amorphous In-Ga-O with In:Ga = 1:1, O atom (of a hydroxyl; neighbours Ga at 1.98 Å (which has 5 O), Ga at 2.04 Å (5 O), In at 2.44 Å (5 O); H at 1.001 Å; 1.0 Å from the defect) at interstitial H (charge -1; as a hydroxyl; nearest metals Ga at 2.4 Å, Ga at 2.5 Å, Ga at 2.5 Å, Ga at 2.8 Å and In at 2.9 Å) by r²SCAN ΔSCF (remark: a learned potential made the glass; it may ionize in a larger cell; metals trap two of the electrons, and in HSE06 such forms are almost never as stable as charge +1; includes a lasting rearrangement of the glass; without the cell's charged background, about 0.2 eV higher per unit of positive charge) -> oxygen 1s core-level binding energy minus its mean value in the film without defects 0.84 eV
OH/H-terminated Si(100)-(2×1) (one of each per dimer, all OH on the same side of the dimer row), O atom (in C2H4O; bonded to C, and to Si of the surface) of reacted MeCHO (inserted into a surface Si-Si bond), adsorbate coverage of 0.85 per nm² by r²SCAN ΔSCF on r²SCAN+rVV10 geometries (remark: not checked against measurements; other products may be lower) -> core-level O 1s binding-energy shift (relative to O bonded to C in gaseous MeCHO) -2.34 eV, initial-state part of the O 1s shift (relative to O bonded to C in gaseous MeCHO) 0.30 eV, final-state (screening) part of the O 1s shift (relative to O bonded to C in gaseous MeCHO) -2.64 eV